Calculated properties

At the r²SCAN+rVV10 level, one adsorbed Al atom at an A-type step (square microfacet) of Al(111) with an alternating Al–Zn step edge (remark: the adatom is metastable, as it's lower once it enters or rearranges the surface; the added element's arrangement is assumed) shows an energy at the step's foot relative to the terrace of -0.854 eV. At the RPBE level, an individual Ni adatom at the Zr(0001) B-step with triangular microfacets (remark: the adatom is metastable, as it's lower once it enters or rearranges the surface; the program warned about an electronic state; the slab's magnetism may be an artefact) shows an energy at the step's foot relative to the terrace of -0.330 eV. According to DFT (PBEsol), a lone Zr adatom at a square-microfaceted A step on Pt(111) (remark: the adatom is metastable, as it's lower once it enters or rearranges the surface) has an energy at the step's foot relative to the terrace of -1.486 eV. According to r²SCAN+rVV10, an individual Al adatom at the Ag(111) B-step with triangular microfacets (remark: the adatom is metastable, as it's lower once it enters or rearranges the surface) has an energy at the step's foot relative to the terrace of -0.737 eV. At the RPBE level, a lone Zn adatom at a square-microfaceted A step on Pd(111) (remark: the slab's magnetism may be an artefact) shows an energy at the step's foot relative to the terrace of -0.645 eV. According to DFT (PBEsol), an individual Pt adatom at the Ti(0001) B-step with triangular microfacets has an energy at the step's foot relative to the terrace of -0.279 eV. At the r²SCAN+rVV10 level, a single ruthenium adatom at the Ni-substituted A step (square microfacet) of Ru(0001), Ni in every third edge site (remark: functionals disagree on its spin; the slab's magnetism may be an artefact; the added element's arrangement is assumed) shows an energy at the step's foot relative to the terrace of -1.052 eV. At the DFT (PBEsol) level, a single Cr adatom at a B step (with a triangular microfacet) of Hf(0001) shows an energy at the step's foot relative to the terrace of -0.674 eV.